Q: What does DFT (r2SCAN) give for Ir<sub>4</sub>La<sub>8</sub>Pd [#140]?
A: The enthalpy of formation is -0.7 eV per atom.

Task: estimate the AMSET without the carriers' screening of phonons (r2SCAN's bands fitted to HSE06's, with spin-orbit coupling) result for Be5Te3Se2 [I-4m2].
Answer: μ<sub>h</sub> (AMSET, 600 K) 59 cm2/V·s, AMSET-calculated p-type power factor maximized over carrier concentration at 600 K 11.8 μW/(cm K²), AMSET-predicted Seebeck coefficient α at n<sub>h</sub> = 10¹⁹ cm⁻³ and T = 600 K 302 uV/K, peak p-type ZT at 600 K with an assumed lattice thermal conductivity 0.34, hole mobility μ<sub>h</sub> at 600 K along the second-highest-mobility axis (AMSET) 71 cm2/V·s and 1/τ<sub>POP</sub> (holes, pure crystal, 600 K) 46.8 per ps